DFT results

DFT-r2SCAN predicts that substoichiometric polar Pca2_1 Hf0.5Zr0.5O2 with uncompensated oxygen vacancies occupying 1.56% of the O sublattice ((001) film, -2% biaxial strain, Hf16Zr16O63 SQS cell, homogeneous polarization switching via the tetragonal phase) (remark: not checked against measurements) has a polarisation switching barrier of 61.9 meV per formula unit, a total energy change on polarization reversal with the dopant configuration frozen of -0.1 meV per formula unit and a switched charge density along c divided by two (P_s) of 59.3 μC cm⁻².